DFT results

- a-SiO$_{2}$ (4.1 OH/nm²), band of the rock of CH3 bonded to C (mixed with the rock of CH3 bonded to N; C-C stretch of CH3 bonded to C; the highest in wavenumber of 3 such; 3 modes per cell) at the reacting site before the step O-H* + O-Hf(NEtMe)3* → (O)2Hf(NEtMe)2* + HNEtMe (earlier: Hf(NEtMe)4 binds at O-H and loses NEtMe as HNEtMe), 1.5 nm² surface cell: r2SCAN+rVV10 (remark: one small patch, and a learned potential made the glass) relative weight of the specified vibration in the band 38 %